When the (110) surface of RuO2 [P42/mnm] is calculated with r²SCAN, the surface energy σ is 1.25 J/m2.

We ran r²SCAN on Co3Cu2O5 [P3m1] and found that its formation energy per atom is -1.08 eV/atom.

When trigonal iron phosphate (start: r²SCAN) is calculated with spin-polarised G0W0 from r2SCAN (with r2SCAN+U's spin-orbit coupling added), the spin–orbit-corrected G₀W₀(r²SCAN) bandgap is 4.50 eV, the exchange splitting of the conduction band edge from G0W0 on top of r2SCAN including spin-orbit coupling is 0.00 eV and the energy of the lowest unoccupied d level above the conduction band minimum (G0W0 on r2SCAN, with SOC) is 0.00 eV.

When MoMn3As3 [C2/m] is calculated with r2SCAN+rVV10, the mean atomic volume is 16.1 A^3/atom.